{"compound": "ordered Al0.5In0.5GaO3", "space_group": "#146", "method": "PBEsol", "lowest optical-branch frequency at the BZ center (negative for an imaginary mode) [cm^-1]": 148.4, "relative permittivity εr (electronic contribution, averaged over directions)": 4.250, "long-wavelength refractive index n∞ averaged over polarisation directions": 2.062, "birefringence (ne − no)": -0.029}
{"compound": "hexagonal perovskite RbNiCl3", "system": "-3% biaxial strain in the (0001) plane", "method": "PET-OMat-S (machine-learned potential)", "lowest optical-branch frequency at the BZ center (negative for an imaginary mode) [cm^-1]": 34.79}
{"compound": "NbMo", "space_group": "#65", "system": "at 4 GPa", "method": "PBEsol", "lowest optical-branch frequency at the BZ center (negative for an imaginary mode) [cm^-1]": 198.1}
{"compound": "CsMo2O6", "space_group": "#227", "method": "PET-OMat-S (machine-learned potential)", "lowest optical-branch frequency at the BZ center (negative for an imaginary mode) [cm^-1]": -962.0}
{"compound": "AgCdSb", "space_group": "F-43m", "method": "LDA", "lowest optical-branch frequency at the BZ center (negative for an imaginary mode) [cm^-1]": 96.33}
{"compound": "CdHg4S5", "space_group": "R3m", "method": "MACE-MPA-0 (machine-learned potential)", "lowest optical-branch frequency at the BZ center (negative for an imaginary mode) [cm^-1]": 19.62}
{"compound": "GeSi5C6", "space_group": "#156", "method": "GFN1-xTB (tight binding)", "lowest optical-branch frequency at the BZ center (negative for an imaginary mode) [cm^-1]": 102.3}
{"compound": "Cs2HF", "space_group": "#166", "system": "+2.4% uniaxial strain along [0001]", "method": "PET-OMAD-S+D3(BJ) (machine-learned potential)", "lowest optical-branch frequency at the BZ center (negative for an imaginary mode) [cm^-1]": 41.69}
{"compound": "zinc blende AlAs", "space_group": "#216", "system": "+0.75% uniaxial strain along [111]", "method": "MACE-MPA-0 (machine-learned potential)", "lowest optical-branch frequency at the BZ center (negative for an imaginary mode) [cm^-1]": 327.3}
{"compound": "InGaSe2", "space_group": "R3m", "system": "at 6 GPa", "method": "SevenNet-0+D3(BJ) (machine-learned potential)", "lowest optical-branch frequency at the BZ center (negative for an imaginary mode) [cm^-1]": 34.00}
{"compound": "FeSi-type CoGe", "system": "at 10 GPa", "method": "r2SCAN", "lowest optical-branch frequency at the BZ center (negative for an imaginary mode) [cm^-1]": 157.1}
{"compound": "ordered Ge0.75Si0.25", "space_group": "#156", "system": "-1.5% biaxial strain in the (0001) plane", "method": "PBEsol", "lowest optical-branch frequency at the BZ center (negative for an imaginary mode) [cm^-1]": 49.19}
{"compound": "GeTe", "system": "2D slab, +1% biaxial strain in its plane", "method": "r2SCAN", "lowest optical-branch frequency at the BZ center (negative for an imaginary mode) [cm^-1]": 61.80}
{"compound": "V3Co2NiSi3", "space_group": "P3m1", "method": "MACE-MPA-0 (machine-learned potential)", "lowest optical-branch frequency at the BZ center (negative for an imaginary mode) [cm^-1]": 84.93}
{"compound": "15R-ZnS", "space_group": "#160", "method": "PBEsol", "lowest optical-branch frequency at the BZ center (negative for an imaginary mode) [cm^-1]": 48.17}
{"compound": "Cd2HgS2Se", "space_group": "Imm2", "method": "Stillinger-Weber (force field)", "lowest optical-branch frequency at the BZ center (negative for an imaginary mode) [cm^-1]": 74.49}
{"compound": "SrPbNb2O6", "space_group": "#123", "method": "PBEsol", "lowest optical-branch frequency at the BZ center (negative for an imaginary mode) [cm^-1]": -35.81}
{"compound": "HfNbN2", "space_group": "#187", "system": "+2% uniaxial strain along [11-20]", "method": "PBEsol", "lowest optical-branch frequency at the BZ center (negative for an imaginary mode) [cm^-1]": 132.8}
{"compound": "wurtzite InN", "method": "r2SCAN", "lowest optical-branch frequency at the BZ center (negative for an imaginary mode) [cm^-1]": 87.00}
{"compound": "NiAgCu2", "space_group": "#123", "method": "EAM (force field)", "lowest optical-branch frequency at the BZ center (negative for an imaginary mode) [cm^-1]": 116.0}
{"compound": "NaNi2", "space_group": "#227", "method": "PBEsol", "lowest optical-branch frequency at the BZ center (negative for an imaginary mode) [cm^-1]": 150.9}
{"compound": "Pt2PdNiSi4", "space_group": "#6", "method": "PET-OMat-S (machine-learned potential)", "lowest optical-branch frequency at the BZ center (negative for an imaginary mode) [cm^-1]": 52.84}
{"compound": "LiNbO2", "space_group": "P63/mmc", "method": "WC", "lowest optical-branch frequency at the BZ center (negative for an imaginary mode) [cm^-1]": 72.22}
{"compound": "ordered Cd0.5Zn0.5O", "space_group": "#156", "method": "AM05", "lowest optical-branch frequency at the BZ center (negative for an imaginary mode) [cm^-1]": 69.05}
{"compound": "TiTaRu2Si4", "space_group": "P2/m", "method": "PET-OMat-S (machine-learned potential)", "lowest optical-branch frequency at the BZ center (negative for an imaginary mode) [cm^-1]": 40.91}
{"compound": "Cd2HgS3", "space_group": "Imm2", "system": "-1.5% biaxial strain in the (001) plane", "method": "PBEsol", "lowest optical-branch frequency at the BZ center (negative for an imaginary mode) [cm^-1]": 30.64}
{"compound": "Sc2GaAlN4", "space_group": "R3m", "system": "at 3 GPa", "method": "PBE", "lowest optical-branch frequency at the BZ center (negative for an imaginary mode) [cm^-1]": 111.7, "relative permittivity εr (electronic contribution, averaged over directions)": 9.051, "long-wavelength refractive index n∞ averaged over polarisation directions": 3.009}
{"compound": "ordered Si0.5Ge0.5", "space_group": "#51", "system": "+3% biaxial strain in the (010) plane", "method": "Tersoff (force field)", "lowest optical-branch frequency at the BZ center (negative for an imaginary mode) [cm^-1]": 181.6}
{"compound": "Ca2GeO4", "space_group": "#186", "method": "PBEsol", "lowest optical-branch frequency at the BZ center (negative for an imaginary mode) [cm^-1]": -183.2}
{"compound": "ordered Hg0.5Cd0.5Se0.5Te0.5", "space_group": "#160", "method": "Stillinger-Weber (force field)", "lowest optical-branch frequency at the BZ center (negative for an imaginary mode) [cm^-1]": 52.10}
{"compound": "CaGa2Se4", "space_group": "#82", "method": "PBEsol", "lowest optical-branch frequency at the BZ center (negative for an imaginary mode) [cm^-1]": 71.94}
{"compound": "NaLaZr2O6", "space_group": "Imm2", "system": "+3.6% biaxial strain in the (001) plane", "method": "r2SCAN", "lowest optical-branch frequency at the BZ center (negative for an imaginary mode) [cm^-1]": -36.55}